| formula | space group | case | method | remark | result |
|---|---|---|---|---|---|
| Pb4SnSeTe4 | I4mm | (110) surface, 12.7 Å film | DFT-HSE06 | - | calculated bandgap energy 1.1 eV |
| orthorhombic intermetallic Ti5MnPt6(001) surface | Immm | 11.8 Å thin film | BEEF-vdW | - | net magnetic moment μ 0.3 Bohr magnetons per atom |
| hexagonal LuCuSi (lutetium copper silicide) | P63/mmc | lanthanum atom occupying a lutetium lattice site (La_Lu), 1 of 8 replaced | DFT-HSE06 | - | DOS near EF (about ±0.4 eV) 0.228 states/eV per atom |
| WReS4 | P-1 | sheet, 2 layers | HSE06+D3(BJ) | - | CBM depth below vacuum 5.6 eV |
| K2CaSn2S4 | C2/m | (010) surface, 6.0 Å film | r²SCAN+rVV10 | - | IP 4.3 eV |
| orthorhombic BaPdNiO4 (barium palladium nickel oxide) | Imma | lanthanum atom occupying a barium lattice site (La_Ba), 1 of 4 replaced | WC | doubtful: the moment doesn't fit the electron count, so bands are partly filled on this k-mesh | M_tot per cell 8.646 μ_B; max. atomic spin moment ms 1.458 μ_B |
| orthorhombic intermetallic Ag3Au5Al6 | Amm2 | - | DFT-PBEsol | - | volume per atom 16 Å3/atom |
| orthorhombic CaPb2Te3 (calcium lead telluride) | Immm | (010)-oriented surface, 9.6 Å thin film | DFT (LDA) | doubtful: it includes the strain energy of another functional's geometry | γ_surf 0.4 J/m² |
| monoclinic K2HgTe2 (potassium mercury telluride) | C2/m | - | HISS | - | effective mass of electrons 0.32 m_0 |
| cubic intermetallic Sr2AgBi(110) surface | Fm-3m | 5.6 Å thin film | TM | doubtful: it includes the strain energy of another functional's geometry | γ_surf 0.6 J/m² |
| Sc3As2S | - | (10-10)-cut slab, approximately 10 Å thick, {211} in cubic notation, with erbium replacing the outermost scandium | DFT-PBEsol | - | ⟨dNN⟩ 2.633 Å; geometric thickness (center to center of the outermost atoms) 8.865 Å; first-neighbor distance from a substitutional site to the film's host atoms 2.629 Å |
| tetragonal Ta2Si (tantalum silicide) | I4/mcm | (100)-oriented surface, 12.3 Å thin film | DFT-HSE06 | doubtful: it includes the strain energy of another functional's geometry | γ_surf 3.5 J/m² |
| orthorhombic Ca3HfTi2Ir3Ga3 | Imm2 | - | PET-OMat-S+D3(BJ) (machine-learned potential) | - | transverse sound velocity vt of the polycrystalline aggregate 2.259 km s⁻¹; θD from the mean sound velocity 295.7 K |
| Hf2Ti2Al3 | Cmmm | neutral Al vacancy, 28-atom cell, from the pure elements | r²SCAN+SOC | doubtful: it includes the strain energy of another functional's geometry | defect formation enthalpy ΔHf 2.9 eV |
| B2 NiAl | Pm-3m | titanium atom occupying a nickel lattice site (Ti_Ni), 1 of 16 replaced | optB88-vdW | doubtful: it includes the strain energy of another functional's geometry | substitution energy 1.8 eV |
| tetragonal intermetallic Cu2GaAl3 | P-4m2 | neutral aluminum vacancy (V_Al) (site 2 of 3), 48-atom host supercell, chemical potentials taken from the elemental phases | SOGGA | doubtful: it includes the strain energy of another functional's geometry | defect formation enthalpy ΔHf 2.3 eV |